Relaxed structures from a DFT study of Mo at the coincidence interface of Rh(111) with N-terminated TiN(111)

They can include metastable forms and reference structures, such as a clean host or a free molecule. Learned potentials proposed many of the starting structures, and made any amorphous part.

A periodic cell (MoN52Rh95Ti39), relaxed in r2SCAN with the first 42 atoms held:
187
Lattice="10.7495 0 0 -5.3747 9.3093 0 -5.3747 3.1031 21.6533" pbc="T T T"
Ti 5.374 3.112 17.783
Ti -2.484 3.81 17.783
Ti 0.38 4.551 17.793
Ti 3.301 5.223 17.793
Ti -4.519 5.936 17.786
Ti -1.626 6.723 17.834
Ti 1.259 7.416 17.793
Ti -6.606 8.067 17.834
Ti -0.823 9.596 17.786
Ti -8.7 10.267 17.783
Ti -5.842 10.967 17.786
Ti -2.952 11.709 17.834
Ti -3.728 8.833 17.927
N 0.761 2.892 18.72
N 3.7 3.566 18.724
N -1.254 5.034 18.724
N 1.647 5.73 18.673
N -6.202 6.382 18.72
N -0.368 7.916 18.72
N 2.494 8.59 18.724
N -3.282 7.118 18.843
N -5.437 9.304 18.843
N -2.466 10.077 18.843
N -4.146 4.289 18.853
N 0.416 10.743 18.853
N -7.455 11.467 18.853
Rh -2.357 3.338 20.601
Rh 0.396 3.372 20.629
Rh 3.08 3.438 20.626
Rh -5.03 3.458 20.601
Rh -1.055 5.634 20.626
Rh -6.436 5.826 20.629
Rh -3.788 5.757 20.551
Rh -2.447 7.959 20.623
Rh 0.23 7.992 20.629
Rh -7.835 8.117 20.626
Rh -5.126 8.16 20.623
Rh -1.035 10.319 20.551
Rh -9.172 10.393 20.601
Rh -6.362 10.422 20.551
Rh -3.612 10.38 20.623
Rh 1.647 5.73 20.652
Rh 0.316 1.849 1.137
Rh 3.002 1.815 1.137
Rh 1.641 4.152 1.146
Rh -2.37 6.522 1.137
Rh 0.334 6.537 1.135
Rh 3.049 6.472 1.132
Rh 5.705 6.479 1.137
Rh -1.001 8.832 1.138
Rh 4.389 8.821 1.135
Rh 5.712 1.834 1.158
Rh 8.394 1.848 1.159
Rh 4.348 4.129 1.151
Rh -1.033 4.199 1.156
Rh 7.042 4.165 1.158
Rh -3.702 8.824 1.159
Rh 1.712 8.83 1.156
Rh -0.992 1.051 3.332
Rh 1.695 1.056 3.329
Rh 4.38 1.057 3.334
Rh -2.331 3.39 3.341
Rh 0.355 3.387 3.331
Rh 3.04 3.382 3.339
Rh 5.728 3.385 3.341
Rh -3.675 5.718 3.334
Rh -0.988 5.721 3.341
Rh 1.698 5.716 3.334
Rh 4.382 5.714 3.326
Rh -5.022 8.039 3.327
Rh -2.335 8.043 3.329
Rh 0.351 8.039 3.33
Rh 3.042 8.033 3.336
Rh 7.072 1.053 3.351
Rh -0.97 2.599 5.511
Rh 1.716 2.599 5.525
Rh 4.406 2.602 5.524
Rh 7.093 2.597 5.548
Rh -2.317 4.927 5.538
Rh 0.371 4.931 5.524
Rh 3.067 4.925 5.522
Rh 5.755 4.926 5.525
Rh -3.656 7.258 5.534
Rh -0.972 7.266 5.537
Rh 1.712 7.258 5.515
Rh 4.402 7.256 5.528
Rh -5 9.582 5.53
Rh -2.31 9.59 5.541
Rh 0.375 9.594 5.542
Rh 3.056 9.586 5.543
Rh 0.417 1.799 7.709
Rh 3.11 1.84 7.733
Rh -0.928 4.113 7.706
Rh 1.746 4.147 7.702
Rh -3.599 4.165 7.728
Rh 4.45 4.17 7.71
Rh -4.974 6.49 7.723
Rh -2.287 6.466 7.728
Rh 0.381 6.476 7.711
Rh 3.062 6.476 7.704
Rh -6.329 8.776 7.694
Rh -3.633 8.807 7.708
Rh -0.977 8.817 7.735
Rh -2.293 1.767 7.752
Rh 5.796 1.837 7.781
Rh 1.691 8.824 7.755
Rh 3.002 8.003 9.845
Rh -2.196 3.242 9.862
Rh 0.476 3.303 9.875
Rh 3.17 3.419 9.876
Rh 5.896 3.437 9.909
Rh -0.945 5.598 9.894
Rh 1.725 5.686 9.859
Rh 4.433 5.768 9.897
Rh -4.978 8.048 9.908
Rh -2.315 7.981 9.912
Rh 0.299 8.019 9.897
Rh -6.271 10.258 9.889
Rh -3.506 10.343 9.925
Rh -3.596 5.678 9.956
Rh -0.829 10.449 9.956
Mo 1.835 10.288 10.296
N -2.221 2.159 11.646
N -4.214 4.35 11.7
N -3.346 7.183 11.651
N 2.427 8.69 11.69
N -5.419 9.314 11.657
N -2.542 10.028 11.717
N 0.358 10.697 11.685
N 0.736 2.888 11.804
N 3.633 3.554 11.811
N -1.3 5.064 11.788
N 1.623 5.763 11.833
N 4.501 6.459 11.779
N -0.452 7.896 11.784
Ti 4.064 1.873 12.744
Ti -0.933 3.379 12.677
Ti 1.991 4.068 12.707
Ti 4.868 4.777 12.688
Ti -2.982 5.532 12.739
Ti -0.051 6.228 12.715
Ti 2.865 6.976 12.711
Ti -5.007 7.669 12.738
Ti -2.127 8.348 12.738
Ti -7.022 9.825 12.72
Ti -4.181 10.52 12.721
Ti 6.931 2.695 12.752
Ti 0.768 9.047 12.777
N 5.324 3.119 14.045
N -2.532 3.831 14.032
N -6.654 8.143 14.041
N 2.023 10.285 14.034
N -5.835 10.987 14.045
N 2.434 2.389 14.062
N 0.362 4.539 14.065
N 3.264 5.279 14.064
N -4.586 5.994 14.053
N -1.701 6.699 14.065
N 1.203 7.414 14.074
N -3.762 8.842 14.059
N -0.875 9.56 14.066
Ti -4.176 4.304 15.25
Ti 1.619 5.751 15.248
Ti -7.493 11.47 15.244
Ti 0.772 2.857 15.253
Ti 3.702 3.569 15.255
Ti -1.308 5.024 15.252
Ti -6.216 6.455 15.255
Ti -3.338 7.186 15.293
Ti -0.454 7.903 15.268
Ti 2.466 8.637 15.256
Ti -5.402 9.307 15.276
Ti -2.528 10.024 15.287
Ti 0.393 10.757 15.26
N 2.033 4.063 16.425
N -0.029 6.213 16.433
N 2.873 6.929 16.429
N -3.747 2.635 16.469
N -0.86 3.345 16.452
N 4.938 4.781 16.455
N -2.922 5.492 16.47
N -4.979 7.653 16.495
N -2.104 8.364 16.501
N 0.803 9.087 16.458
N -7.055 9.803 16.468
N -4.16 10.503 16.492
N -1.264 11.229 16.47

A periodic cell (MoN52Rh95Ti39), relaxed in r2SCAN with the first 42 atoms held:
187
Lattice="10.7495 0 0 -5.3747 9.3093 0 -5.3747 3.1031 21.6533" pbc="T T T"
Ti 5.374 3.112 17.783
Ti -2.484 3.81 17.783
Ti 0.38 4.551 17.793
Ti 3.301 5.223 17.793
Ti -4.519 5.936 17.786
Ti -1.626 6.723 17.834
Ti 1.259 7.416 17.793
Ti -6.606 8.067 17.834
Ti -0.823 9.596 17.786
Ti -8.7 10.267 17.783
Ti -5.842 10.967 17.786
Ti -2.952 11.709 17.834
Ti -3.728 8.833 17.927
N 0.761 2.892 18.72
N 3.7 3.566 18.724
N -1.254 5.034 18.724
N 1.647 5.73 18.673
N -6.202 6.382 18.72
N -0.368 7.916 18.72
N 2.494 8.59 18.724
N -3.282 7.118 18.843
N -5.437 9.304 18.843
N -2.466 10.077 18.843
N -4.146 4.289 18.853
N 0.416 10.743 18.853
N -7.455 11.467 18.853
Rh -2.357 3.338 20.601
Rh 0.396 3.372 20.629
Rh 3.08 3.438 20.626
Rh -5.03 3.458 20.601
Rh -1.055 5.634 20.626
Rh -6.436 5.826 20.629
Rh -3.788 5.757 20.551
Rh -2.447 7.959 20.623
Rh 0.23 7.992 20.629
Rh -7.835 8.117 20.626
Rh -5.126 8.16 20.623
Rh -1.035 10.319 20.551
Rh -9.172 10.393 20.601
Rh -6.362 10.422 20.551
Rh -3.612 10.38 20.623
Rh 1.647 5.73 20.652
Rh 0.296 1.834 1.137
Rh 2.983 1.8 1.138
Rh 1.619 4.135 1.132
Rh -2.39 6.507 1.137
Rh 0.314 6.521 1.132
Rh 3.031 6.455 1.132
Rh 5.687 6.464 1.138
Rh -1.02 8.817 1.136
Rh 4.371 8.805 1.135
Rh 5.692 1.818 1.167
Rh 8.374 1.832 1.16
Rh 4.33 4.112 1.154
Rh 7.023 4.15 1.159
Rh -1.056 4.184 1.156
Rh -3.722 8.809 1.16
Rh 1.693 8.813 1.153
Rh -1.022 1.023 3.331
Rh 1.657 1.029 3.33
Rh 4.343 1.028 3.336
Rh 7.041 1.022 3.345
Rh -2.362 3.36 3.346
Rh 0.322 3.36 3.329
Rh 2.997 3.358 3.339
Rh 5.689 3.358 3.348
Rh -3.708 5.691 3.332
Rh -1.021 5.692 3.341
Rh 1.661 5.684 3.328
Rh 4.346 5.686 3.322
Rh -5.055 8.011 3.332
Rh -2.37 8.014 3.325
Rh 0.318 8.007 3.324
Rh 3.01 8.002 3.337
Rh -1.025 2.548 5.529
Rh 1.663 2.554 5.53
Rh 4.357 2.555 5.541
Rh 7.043 2.555 5.541
Rh -2.368 4.885 5.535
Rh 0.32 4.888 5.521
Rh 3.018 4.887 5.519
Rh 5.705 4.878 5.508
Rh -3.707 7.219 5.539
Rh -1.024 7.23 5.527
Rh 1.666 7.227 5.522
Rh 4.362 7.217 5.533
Rh -5.05 9.534 5.545
Rh 3.006 9.547 5.526
Rh -2.361 9.55 5.526
Rh 0.32 9.552 5.528
Rh 0.348 1.744 7.72
Rh 8.415 1.709 7.75
Rh 3.011 1.786 7.731
Rh 5.682 1.786 7.741
Rh -0.996 4.062 7.716
Rh 1.68 4.103 7.707
Rh 4.379 4.133 7.708
Rh 7.093 4.094 7.726
Rh -2.352 6.408 7.707
Rh 0.318 6.427 7.706
Rh 3.003 6.431 7.693
Rh 5.719 6.434 7.715
Rh -3.732 8.729 7.747
Rh 1.641 8.742 7.714
Rh -1.06 8.758 7.732
Rh 4.375 8.711 7.75
Rh 4.377 5.723 9.844
Rh -2.267 3.16 9.934
Rh 0.41 3.26 9.883
Rh 3.089 3.393 9.891
Rh 5.786 3.375 9.885
Rh -3.652 5.587 9.936
Rh -1.007 5.55 9.876
Rh 1.661 5.655 9.859
Rh -2.413 7.913 9.872
Rh 0.23 7.947 9.901
Rh 2.952 7.99 9.906
Rh -6.312 10.165 9.925
Rh -3.631 10.267 9.926
Rh 1.591 10.273 9.886
Rh -1.014 10.383 9.972
Mo -5.015 7.89 10.202
N -3.437 7.269 11.606
N -2.062 2.214 11.743
N -4.184 4.395 11.657
N 4.618 6.562 11.705
N -5.404 9.306 11.682
N -2.526 10.054 11.687
N 0.371 10.731 11.672
N 0.781 2.893 11.81
N 3.66 3.588 11.797
N -1.28 5.113 11.799
N 1.65 5.763 11.836
N -0.426 7.919 11.791
N 2.526 8.613 11.774
Ti 6.984 2.687 12.61
Ti 4.099 1.897 12.722
Ti -0.867 3.436 12.691
Ti 2.03 4.078 12.718
Ti 4.908 4.808 12.665
Ti -2.953 5.555 12.743
Ti -0.012 6.265 12.716
Ti 2.907 6.961 12.71
Ti -2.093 8.379 12.733
Ti 0.856 9.096 12.677
Ti -7.022 9.87 12.74
Ti -4.146 10.545 12.751
Ti -4.984 7.68 12.929
N 5.363 3.136 14.01
N -2.512 3.856 14.023
N -0.854 9.579 14.045
N 2.044 10.299 14.021
N 2.462 2.404 14.063
N 0.392 4.564 14.08
N 3.305 5.286 14.059
N -4.564 5.998 14.065
N -1.688 6.725 14.053
N 1.229 7.432 14.068
N -6.631 8.148 14.087
N -3.734 8.867 14.088
N -5.803 10.998 14.061
Ti -2.1 2.196 15.234
Ti 3.713 3.575 15.248
Ti -4.167 4.327 15.224
Ti -0.431 7.922 15.249
Ti 2.497 8.629 15.25
Ti 0.413 10.765 15.225
Ti 0.791 2.878 15.264
Ti -1.282 5.056 15.255
Ti 1.642 5.753 15.251
Ti -6.205 6.451 15.276
Ti -3.311 7.202 15.31
Ti -5.382 9.327 15.315
Ti -2.516 10.036 15.284
N 2.052 4.071 16.431
N -0.012 6.228 16.431
N 2.882 6.938 16.438
N 0.813 9.102 16.447
N -3.737 2.642 16.454
N -0.853 3.358 16.452
N 4.954 4.775 16.456
N -2.909 5.497 16.469
N -4.966 7.66 16.509
N -2.081 8.374 16.502
N -7.052 9.819 16.468
N -4.147 10.515 16.503
N -1.242 11.235 16.46

A periodic cell (MoN52Rh95Ti39), relaxed in r2SCAN with the first 42 atoms held:
187
Lattice="10.7495 0 0 -5.3747 9.3093 0 -5.3747 3.1031 21.6533" pbc="T T T"
Ti 5.374 3.112 17.783
Ti -2.484 3.81 17.783
Ti 0.38 4.551 17.793
Ti 3.301 5.223 17.793
Ti -4.519 5.936 17.786
Ti -1.626 6.723 17.834
Ti 1.259 7.416 17.793
Ti -6.606 8.067 17.834
Ti -0.823 9.596 17.786
Ti -8.7 10.267 17.783
Ti -5.842 10.967 17.786
Ti -2.952 11.709 17.834
Ti -3.728 8.833 17.927
N 0.761 2.892 18.72
N 3.7 3.566 18.724
N -1.254 5.034 18.724
N 1.647 5.73 18.673
N -6.202 6.382 18.72
N -0.368 7.916 18.72
N 2.494 8.59 18.724
N -3.282 7.118 18.843
N -5.437 9.304 18.843
N -2.466 10.077 18.843
N -4.146 4.289 18.853
N 0.416 10.743 18.853
N -7.455 11.467 18.853
Rh -2.357 3.338 20.601
Rh 0.396 3.372 20.629
Rh 3.08 3.438 20.626
Rh -5.03 3.458 20.601
Rh -1.055 5.634 20.626
Rh -6.436 5.826 20.629
Rh -3.788 5.757 20.551
Rh -2.447 7.959 20.623
Rh 0.23 7.992 20.629
Rh -7.835 8.117 20.626
Rh -5.126 8.16 20.623
Rh -1.035 10.319 20.551
Rh -9.172 10.393 20.601
Rh -6.362 10.422 20.551
Rh -3.612 10.38 20.623
Rh 1.647 5.73 20.652
Rh 2.975 1.824 1.139
Rh 0.289 1.857 1.138
Rh 1.611 4.16 1.131
Rh -2.398 6.53 1.137
Rh 0.306 6.545 1.129
Rh 3.024 6.481 1.132
Rh 5.679 6.488 1.138
Rh -1.027 8.842 1.14
Rh 4.364 8.829 1.138
Rh 5.684 1.845 1.159
Rh 8.369 1.856 1.16
Rh 4.32 4.139 1.154
Rh -1.064 4.207 1.163
Rh 7.016 4.174 1.157
Rh -3.728 8.833 1.159
Rh 1.687 8.838 1.155
Rh -1.037 1.066 3.338
Rh 1.649 1.071 3.33
Rh 4.331 1.074 3.341
Rh 7.022 1.066 3.343
Rh -2.38 3.403 3.345
Rh 0.309 3.402 3.324
Rh 2.986 3.403 3.339
Rh 5.673 3.404 3.339
Rh -3.721 5.735 3.336
Rh -1.034 5.733 3.334
Rh 1.649 5.73 3.327
Rh 4.332 5.732 3.327
Rh 2.996 8.048 3.342
Rh -5.068 8.054 3.329
Rh -2.382 8.06 3.33
Rh 0.305 8.05 3.327
Rh -1.04 2.62 5.529
Rh 1.635 2.623 5.515
Rh 4.335 2.621 5.538
Rh 7.033 2.631 5.514
Rh 0.303 4.946 5.526
Rh 2.996 4.946 5.524
Rh 5.689 4.95 5.522
Rh -2.382 4.954 5.539
Rh -3.719 7.282 5.54
Rh -1.036 7.275 5.516
Rh 1.646 7.284 5.524
Rh 4.343 7.277 5.533
Rh -5.066 9.608 5.541
Rh -2.38 9.608 5.548
Rh 0.298 9.612 5.531
Rh 2.992 9.613 5.54
Rh 0.328 1.823 7.732
Rh 8.364 1.808 7.736
Rh 5.654 1.879 7.723
Rh -1.012 4.146 7.715
Rh -3.686 4.195 7.729
Rh 1.662 4.17 7.711
Rh 4.355 4.217 7.704
Rh -5.046 6.528 7.734
Rh -2.36 6.499 7.729
Rh 0.302 6.503 7.707
Rh 2.984 6.506 7.712
Rh -3.728 8.826 7.701
Rh 1.619 8.825 7.704
Rh 4.324 8.825 7.731
Rh 3.026 1.864 7.766
Rh -1.06 8.873 7.782
Rh -2.341 3.292 9.895
Rh 0.376 3.34 9.893
Rh 3.09 3.442 9.889
Rh 5.721 3.472 9.858
Rh -1.018 5.632 9.888
Rh 1.653 5.719 9.872
Rh 4.353 5.811 9.896
Rh -2.416 8.016 9.906
Rh 0.218 8.018 9.903
Rh -5.1 8.113 9.915
Rh 2.901 8.084 9.889
Rh -3.661 10.38 9.908
Rh 1.503 10.388 9.88
Rh -3.669 5.682 10.002
Rh -6.469 10.343 9.982
Mo -1.095 10.342 10.046
N 0.308 10.704 11.639
N -2.032 2.154 11.671
N -4.178 4.338 11.674
N -3.307 7.176 11.669
N -5.367 9.312 11.66
N -2.458 10.076 11.651
N 0.799 2.867 11.796
N 3.668 3.54 11.814
N -1.253 5.077 11.798
N 1.645 5.736 11.845
N 4.544 6.434 11.792
N -0.408 7.89 11.806
N 2.522 8.575 11.797
Ti 7.01 2.629 12.595
Ti -0.854 3.389 12.681
Ti 2.032 4.05 12.715
Ti 4.917 4.749 12.684
Ti -2.935 5.521 12.737
Ti -0.009 6.231 12.738
Ti 2.91 6.918 12.728
Ti -4.971 7.658 12.732
Ti -2.076 8.335 12.741
Ti 0.862 9.06 12.687
Ti -6.993 9.806 12.731
Ti -4.122 10.506 12.742
Ti 4.109 1.905 12.847
N 5.376 3.106 14.028
N -2.499 3.816 14.012
N 2.051 10.279 14.01
N -5.794 10.975 14.049
N 2.464 2.382 14.079
N 0.4 4.537 14.085
N 3.3 5.254 14.086
N -4.551 5.98 14.053
N -1.674 6.696 14.066
N 1.233 7.411 14.081
N -6.609 8.125 14.063
N -3.725 8.839 14.054
N -0.843 9.547 14.066
Ti -4.156 4.277 15.227
Ti 0.426 10.745 15.243
Ti -7.46 11.472 15.229
Ti 0.806 2.851 15.257
Ti 3.717 3.563 15.27
Ti -1.281 5.025 15.257
Ti 1.646 5.737 15.259
Ti -6.183 6.442 15.261
Ti -3.312 7.18 15.286
Ti -0.426 7.915 15.262
Ti 2.494 8.617 15.255
Ti -5.371 9.298 15.286
Ti -2.507 10.019 15.301
N -0.849 3.341 16.449
N 2.054 4.06 16.437
N -0.012 6.21 16.432
N 2.891 6.926 16.433
N -3.725 2.628 16.461
N 4.963 4.772 16.456
N -2.907 5.484 16.464
N -4.962 7.646 16.499
N -2.084 8.359 16.502
N 0.825 9.083 16.456
N -7.039 9.799 16.463
N -4.145 10.495 16.501
N -1.24 11.221 16.471

A periodic cell (MoN52Rh95Ti39), relaxed in r2SCAN with the first 42 atoms held:
187
Lattice="10.7495 0 0 -5.3747 9.3093 0 -5.3747 3.1031 21.6533" pbc="T T T"
Ti 5.374 3.112 17.783
Ti -2.484 3.81 17.783
Ti 0.38 4.551 17.793
Ti 3.301 5.223 17.793
Ti -4.519 5.936 17.786
Ti -1.626 6.723 17.834
Ti 1.259 7.416 17.793
Ti -6.606 8.067 17.834
Ti -0.823 9.596 17.786
Ti -8.7 10.267 17.783
Ti -5.842 10.967 17.786
Ti -2.952 11.709 17.834
Ti -3.728 8.833 17.927
N 0.761 2.892 18.72
N 3.7 3.566 18.724
N -1.254 5.034 18.724
N 1.647 5.73 18.673
N -6.202 6.382 18.72
N -0.368 7.916 18.72
N 2.494 8.59 18.724
N -3.282 7.118 18.843
N -5.437 9.304 18.843
N -2.466 10.077 18.843
N -4.146 4.289 18.853
N 0.416 10.743 18.853
N -7.455 11.467 18.853
Rh -2.357 3.338 20.601
Rh 0.396 3.372 20.629
Rh 3.08 3.438 20.626
Rh -5.03 3.458 20.601
Rh -1.055 5.634 20.626
Rh -6.436 5.826 20.629
Rh -3.788 5.757 20.551
Rh -2.447 7.959 20.623
Rh 0.23 7.992 20.629
Rh -7.835 8.117 20.626
Rh -5.126 8.16 20.623
Rh -1.035 10.319 20.551
Rh -9.172 10.393 20.601
Rh -6.362 10.422 20.551
Rh -3.612 10.38 20.623
Rh 1.647 5.73 20.652
Rh 2.971 1.827 1.136
Rh 0.29 1.859 1.137
Rh 1.609 4.162 1.134
Rh -2.397 6.534 1.135
Rh 0.307 6.546 1.132
Rh 3.023 6.481 1.133
Rh 5.677 6.49 1.136
Rh -1.028 8.841 1.137
Rh 4.364 8.829 1.135
Rh 5.685 1.847 1.157
Rh 8.365 1.858 1.157
Rh 4.317 4.142 1.157
Rh -1.062 4.211 1.157
Rh 7.015 4.173 1.157
Rh -3.729 8.834 1.165
Rh 1.686 8.836 1.157
Rh -1.047 1.075 3.314
Rh 1.645 1.072 3.335
Rh 4.337 1.082 3.313
Rh 7.023 1.071 3.344
Rh -2.38 3.408 3.344
Rh 0.307 3.402 3.331
Rh 2.984 3.401 3.345
Rh 5.673 3.405 3.344
Rh -3.724 5.726 3.314
Rh -1.04 5.739 3.344
Rh 1.647 5.731 3.332
Rh 4.335 5.734 3.33
Rh -5.067 8.058 3.335
Rh -2.386 8.062 3.335
Rh 0.3 8.056 3.33
Rh 2.997 8.053 3.344
Rh -1.043 2.615 5.527
Rh 1.642 2.62 5.53
Rh 4.336 2.622 5.538
Rh 7.021 2.627 5.54
Rh 0.295 4.949 5.527
Rh -2.39 4.955 5.538
Rh 2.999 4.95 5.526
Rh 5.69 4.959 5.527
Rh -1.043 7.29 5.53
Rh 1.647 7.292 5.526
Rh 4.342 7.281 5.53
Rh 0.294 9.617 5.528
Rh 2.993 9.615 5.539
Rh -3.726 7.296 5.555
Rh -5.061 9.601 5.554
Rh -2.397 9.604 5.555
Rh 0.331 1.806 7.734
Rh 8.367 1.809 7.732
Rh 2.98 1.852 7.729
Rh 5.639 1.873 7.731
Rh -3.691 4.204 7.731
Rh -1.017 4.153 7.711
Rh 1.652 4.178 7.705
Rh 4.346 4.215 7.71
Rh -2.379 6.516 7.73
Rh 0.298 6.503 7.705
Rh 2.989 6.514 7.705
Rh -5.043 6.555 7.734
Rh -1.095 8.833 7.733
Rh 1.612 8.828 7.711
Rh 4.34 8.826 7.729
Mo -3.728 8.834 7.788
Rh -2.33 3.306 9.885
Rh 0.375 3.35 9.891
Rh 3.061 3.475 9.887
Rh 5.734 3.501 9.883
Rh -1.013 5.635 9.889
Rh 1.647 5.731 9.86
Rh 4.344 5.822 9.891
Rh -2.411 8.005 9.921
Rh 0.22 8.021 9.892
Rh -5.108 8.111 9.919
Rh 2.893 8.084 9.889
Rh -3.666 10.391 9.92
Rh 1.533 10.389 9.886
Rh -3.666 5.695 9.982
Rh -6.477 10.352 9.979
Rh -1.041 10.457 9.976
N -2.018 2.156 11.675
N -4.175 4.344 11.675
N -3.317 7.175 11.674
N -5.371 9.307 11.675
N -2.497 10.019 11.674
N 0.384 10.693 11.676
N 0.8 2.862 11.796
N 3.662 3.544 11.799
N -1.254 5.079 11.8
N 1.647 5.731 11.844
N 4.552 6.432 11.796
N -0.413 7.898 11.796
N 2.532 8.57 11.8
Ti 7.022 2.628 12.593
Ti 4.116 1.865 12.733
Ti -0.848 3.394 12.685
Ti 2.033 4.043 12.723
Ti 4.919 4.74 12.684
Ti -2.935 5.524 12.736
Ti -0.008 6.24 12.725
Ti 2.913 6.91 12.725
Ti 0.868 9.061 12.685
Ti -6.992 9.803 12.735
Ti -4.969 7.649 12.752
Ti -2.083 8.352 12.752
Ti -4.135 10.5 12.751
N 5.375 3.102 14.02
N -2.495 3.816 14.019
N 2.06 10.275 14.02
N 2.471 2.377 14.068
N 0.402 4.536 14.084
N 3.304 5.249 14.084
N -4.549 5.976 14.056
N -1.67 6.693 14.068
N 1.235 7.406 14.084
N -6.61 8.121 14.069
N -3.728 8.833 14.067
N -0.843 9.552 14.056
N -5.791 10.973 14.057
Ti -4.147 4.282 15.231
Ti 0.423 10.746 15.231
Ti -7.461 11.474 15.231
Ti 0.798 2.849 15.265
Ti 3.718 3.553 15.257
Ti -1.274 5.026 15.257
Ti 1.646 5.73 15.259
Ti -6.184 6.435 15.264
Ti -3.31 7.179 15.292
Ti -0.424 7.906 15.264
Ti 2.496 8.613 15.257
Ti -5.37 9.298 15.292
Ti -2.504 10.024 15.292
N 2.058 4.056 16.434
N -0.01 6.211 16.434
N 2.892 6.925 16.434
N -3.728 2.627 16.459
N -0.848 3.34 16.453
N 4.963 4.766 16.453
N -2.907 5.483 16.466
N -4.961 7.644 16.501
N -2.081 8.36 16.5
N 0.823 9.084 16.453
N -7.041 9.797 16.465
N -4.143 10.496 16.501
N -1.238 11.22 16.466
